Calculated properties

Crystal & Space group & Functional & Remark & ΔE_mix vs. R3m Al5AsSb4 and R3m Al5AsP4 [meV atom⁻¹] \\
\hline
Al5AsSbP3 & Pm & GGA-PBE & doubtful: it includes the strain energy of another functional's geometry & 35.77 \\
monoclinic Al10As2Sb3P5 & No. 6 & AM05 & - & 40.26 \\